Calculated properties

Q: What does rev-vdW-DF2 give for the band of the bend of OH bonded to two Hf (mixed with the Hf-O stretch of OH bonded to two Hf; the 4th highest in wavenumber of 4 such; one mode per cell) at the reacting site after the step O-H* + O-Hf(OH)3* → (O)2Hf(OH)2* + H2O (earlier: HfCl4 binds at O-H and loses Cl as HCl, then H2O replaces the grafted group's Cl with OH, releasing HCl (three times)) on hydroxylated monoclinic HfO₂(1̄11) with terminal and bridging OH densities of 2.3 and 2.3 nm⁻² respectively (1.3 nm² cell) (remark: not checked against measurements; the product may have lower forms; less sure, as it couples to atoms that were held)?
A: The infrared intensity (per cell, field normal to the surface) is 12 km/mol.

Q: What does DFT-PBEsol give for the band of the Si-H stretch of SiH bonded to Ge and two Si (one mode per cell) at the reacting site after the step SiHCl3(g) → SiHCl2* + Cl* (at two bonded surface atoms (bare Ge and bare Ge)) on otherwise H-terminated Si(110) (1.3 nm² cell) (remark: not checked against measurements; the product may have lower forms; rough, from few k-points)?
A: The infrared intensity (per cell, summed over both in-plane directions) is 47 km/mol.

Task: estimate the rev-vdW-DF2 result for the band of the bend of OH bonded to Si (mixed with the Si-O stretch of OH bonded to Si; motion of the slab's own bonds; 2 modes per cell) at the reacting site before the step O-H* + SiMe3(NMe2) → O-SiMe3* + HNMe2 on α-cristobalite SiO2(101) with 4.9 single silanols per nm² (1.6 nm² cell) (remark: not checked against measurements).
Answer: infrared intensity (per cell, field normal to the surface) 15 km/mol

Q: What does DFT-PBEsol give for the band of the N-H stretch of NH bonded to Hf and Si (one mode per cell) at the reacting site after the step N-H* + N-Hf(NH2)3* → (N)2Hf(NH2)2* + NH3 (earlier: HfCl4 binds at N-H and loses Cl as HCl, then NH3 replaces the grafted group's Cl with NH2, releasing HCl (three times)) on β-Si3N4(0001) with 6.0 NH2 and 6.0 NH per nm² (1.5 nm² cell) (remark: not checked against measurements; the product may have lower forms; rough, from few k-points)?
A: The infrared intensity (per cell, summed over both in-plane directions) is 0.1 km/mol.